DFT results

## Ti3Ru2Fe in P4/mmm, at 12 GPa
PBEsol+DMFT results
largest persistent d-electron local moment in the paramagnet: 0.167 Bohr magnetons
max. instantaneous d moment: 1.657 Bohr magnetons
mass enhancement m*/m: 1.194

## Sn4AtI7 in Cm
DFT-r2SCAN results
average electron effective mass: 0.32 mₑ